Calculations on GeS3Sn2 (P-3m1) with PET-MAD-S 1.6 (machine-learned potential) yield a GH of 32.02 GPa, a Young's modulus (Voigt–Reuss–Hill average) of 80.76 GPa, a c11 of 94.80 GPa, a c12 of 29.65 GPa, a c13 of 43.73 GPa and a c33 of 83.72 GPa.